Compound & Symmetry & Method & Colour CIELAB (L*) & Colour CIELAB (a*) & Colour CIELAB (b*) & Colour CIELAB (C*) \\
\hline
Sr5YIn6 & Immm & r2SCAN & 81 & 1 & -1 & 1 \\